Simulation summary

Within LDA, CsCl-type YZn (remark: doubtful) is found to have a mean magnitude of the group velocity on the Fermi surface of 2.736 10⁵ m/s. niobium phosphide [P6₃/mmc] (NiAs-type before relaxation) was studied in PBEsol (remark: doubtful), where its mean magnitude of the group velocity on the Fermi surface equals 3.124 10⁵ m/s. Pt2AuAg [P2/m] (+5.4% shear strain between [010] and [001]) was studied in LDA (remark: doubtful), where its mean magnitude of the group velocity on the Fermi surface equals 6.432 10⁵ m/s. gallium antimonide [P4/mmm] was studied in PBE (remark: doubtful), where its mean magnitude of the group velocity on the Fermi surface equals 10.82 10⁵ m/s.